DFT results

[r²SCAN+rVV10] C14H16N2O6Zn (space group P21/c): elastic constant (C46) = -1.3 GPa
[r2SCAN] LaFe3Al9 (space group C2/m): elastic constant (C44) = 96.6 GPa, elastic constant (C55) = 68.8 GPa, elastic constant (C66) = 73.4 GPa, elastic constant (C15) = 2.1 GPa, elastic constant (C25) = -10.8 GPa, elastic constant (C35) = 1.8 GPa
[r2SCAN] CsCr5Se8 (space group C2/m): elastic constant (C46) = 7.4 GPa
[r2SCAN] MnRh2Te2Se2 (space group C2/m): elastic constant (C11) = 112 GPa, elastic constant (C12) = 38.8 GPa, elastic constant (C13) = 44.2 GPa, elastic constant (C22) = 138 GPa, elastic constant (C23) = 63.7 GPa, elastic constant (C33) = 110 GPa
[r2SCAN] Ti3Nb2B6 (space group Cmmm): elastic constant (C11) = 564 GPa, elastic constant (C12) = 90.8 GPa, elastic constant (C13) = 131 GPa, elastic constant (C22) = 514 GPa, elastic constant (C23) = 135 GPa, elastic constant (C33) = 447 GPa
[r²SCAN+rVV10] Ca4GeSe5 (space group I4): elastic constant (C16) = -13.5 GPa
[r2SCAN] brannerite-type ZnV2O6 (space group C2/m): elastic constant (C44) = 49.4 GPa, elastic constant (C55) = 45.5 GPa, elastic constant (C66) = 52.4 GPa, elastic constant (C15) = -20.3 GPa, elastic constant (C25) = -53.0 GPa, elastic constant (C35) = -49.9 GPa
[r2SCAN] YMg4 (space group I4/m): elastic constant (C11) = 64.5 GPa, elastic constant (C12) = 28.2 GPa, elastic constant (C13) = 24.8 GPa, elastic constant (C33) = 77.7 GPa, elastic constant (C44) = 27.5 GPa, elastic constant (C66) = 27.6 GPa
[r2SCAN] SmPtF7 (space group P21/c): elastic constant (C44) = 53.9 GPa, elastic constant (C55) = 46.9 GPa, elastic constant (C66) = 36.4 GPa, elastic constant (C15) = 23.8 GPa, elastic constant (C25) = -15.9 GPa, elastic constant (C35) = 0.9 GPa
[r2SCAN] Zr3NiRhPtAl3 (space group P-6): elastic constant (C11) = 238 GPa, elastic constant (C12) = 92.2 GPa, elastic constant (C13) = 145 GPa, elastic constant (C33) = 181 GPa, elastic constant (C44) = 94.9 GPa
[r2SCAN] Eu2AgSi3 (space group Fddd): elastic constant (C44) = 41.6 GPa, elastic constant (C55) = 43.2 GPa, elastic constant (C66) = 62.3 GPa
[r2SCAN] ZrRu4Al3 (space group P4/mmm): elastic constant (C11) = 350 GPa, elastic constant (C12) = 131 GPa, elastic constant (C13) = 144 GPa, elastic constant (C33) = 348 GPa, elastic constant (C44) = 102 GPa, elastic constant (C66) = 102 GPa